At the HSE06 level, a neutral vacant selenium site (Va_Se) (next to 2 Ge and 1 Sn) in a sheet of Ge6SnSe8 (cell size N_atoms = 30) shows a valence band maximum below the vacuum level of 5.62 eV.

According to LDA, the (100) surface plane of RbAuSeS2 in C2/c (9.1 Å thin film) (remark: doubtful: the cells may differ in a second way, such as a distortion that only some of them made, so their differences needn't come from the stated change) has a valence band maximum below the vacuum level of 5.01 eV.

At the r2SCAN+D3(BJ)-ATM level, the (100) surface plane of SrMg2O3 in Immm (8.3 Å thin film) shows a valence band maximum below the vacuum level of 4.38 eV.

At the r2SCAN level, the (11-20) surface plane of MgCd2Sn2Se5 in R3m (6.1 Å thin film) shows a valence band maximum below the vacuum level of 4.51 eV.

According to HSE06, the (100) surface plane of Cs2AgAuCl2Br4 in I4/mmm (7.5 Å thin film) has a valence band maximum below the vacuum level of 7.02 eV.

According to r2SCAN+SOC, the (010) surface plane of CsRbPdS2 in Imm2 (11.0 Å thin film) has a valence band maximum below the vacuum level of 3.94 eV.

At the vdW-DF3-opt1 level, the (11-20) surface plane of CsTlZn2Sb2 in P-3m1 (9.0 Å thin film) shows a valence band maximum below the vacuum level of 3.74 eV.

According to sX-LDA, the (001) surface plane of CsInBr2 in C2/c (13.3 Å thin film) has a valence band maximum below the vacuum level of 4.83 eV.

According to r2SCAN, the (100) surface plane of Cs2SnCl3Br in I4mm (13.7 Å thin film) has a valence band maximum below the vacuum level of 4.54 eV.

At the r2SCAN level, the (010) surface plane of K2HSBr in P2_1/m (14.4 Å thin film) shows a valence band maximum below the vacuum level of 5.04 eV.

According to LDA, the (11-20) surface plane of InGa4N2As3 in R3m (3.7 Å thin film) has a valence band maximum below the vacuum level of 5.55 eV.

According to WC, the (11-20) surface plane of Hg3S2Se in P3m1 (6.3 Å thin film) has a valence band maximum below the vacuum level of 5.33 eV.

According to r2SCAN+rVV10, the (001) surface plane of KGaSe2 in C2/c (16.1 Å thin film) has a valence band maximum below the vacuum level of 5.60 eV.

At the r2SCAN level, the (100) surface plane of CdZn4SeTe4 in Imm2 (4.3 Å thin film) shows a valence band maximum below the vacuum level of 5.70 eV.

At the r2SCAN+D3(BJ) level, the (11-20) surface plane of In3GaAsSb3 in R3m (11.2 Å thin film) shows a valence band maximum below the vacuum level of 4.80 eV.

According to AM05, the (001) surface plane of trirutile ZnTa2O6 (4.6 Å thin film) has a valence band maximum below the vacuum level of 7.87 eV.

According to HSE06, the (100) surface plane of Fr2HgF2Cl2 in I4/mmm (7.4 Å thin film) has a valence band maximum below the vacuum level of 6.14 eV.

At the rMS-RPBEl level, a free-standing 2D crystal of LaBrI2 in Cmcm (1 ML) shows a valence band maximum below the vacuum level of 6.24 eV.

According to HSE06, the (100) surface plane of IrGeSe in P2_1 (11.2 Å thin film) has a valence band maximum below the vacuum level of 5.13 eV.

According to HSE12s, the (11-20) surface of CdGaSbTe in R3m (4.4 Å film) has a valence band maximum below the vacuum level of 5.62 eV.

According to r2SCAN, a (100)-oriented film of SrTiN2 (thickness ~10 Å, Zr replacing the outermost Ti atoms) has a valence band maximum below the vacuum level of 2.93 eV.

At the HSE06 level, a neutral Cu vacancy in a sheet of CuF3 (32-atom cell) shows a valence band maximum below the vacuum level of 11.58 eV.

At the r2SCAN level, the (100) surface plane of BeHg3Te4 in I-42m (9.4 Å thin film) shows a valence band maximum below the vacuum level of 5.60 eV.

According to r2SCAN+D4, the (11-20) surface plane of GaBNP in P3m1 (7.9 Å thin film) has a valence band maximum below the vacuum level of 5.40 eV.